formula & space group & functional & result \\
\hline
SbS$_{24}$Cl$_{3}$ & R3m, rhombohedral & r²SCAN+rVV10 & electric field gradient V$_{zz}$ at Sb -26.0 ×10²¹ V/m²; (V$_{xx}$ − V$_{yy}$)/V$_{zz}$ at the Sb site 0.00; Sb quadrupolar coupling magnitude 342 MHz; highest nuclear quadrupole resonance frequency of antimony 103 MHz; electric field gradient V$_{zz}$ at Cl 19.7 ×10²¹ V/m²; (V$_{xx}$ − V$_{yy}$)/V$_{zz}$ at the Cl site 0.02 \\
Rb$_{3}$UPu$_{3}$S$_{8}$ & R-3m, rhombohedral & r²SCAN+rVV10 & electric field gradient V$_{zz}$ at Rb -5.48 ×10²¹ V/m²; (V$_{xx}$ − V$_{yy}$)/V$_{zz}$ at the Rb site 0.35; Rb quadrupolar coupling magnitude 17.7 MHz; highest nuclear quadrupole resonance frequency of rubidium 9.02 MHz \\